| Compound | Space group | Theory | Result |
|---|---|---|---|
| indium gallium oxide (InGa₃O₆) | Cm | SevenNet-l3i5 (machine-learned potential) | E_form -1.69 eV atom⁻¹ |
| Al-Zn compound AlZn | P6̄m2 | DFT (PBE) | mean density of states in a window of roughly ±0.2 eV centred on EF 0.353 states/eV per atom; Fermi-surface average of vF 14.84 10⁵ m/s |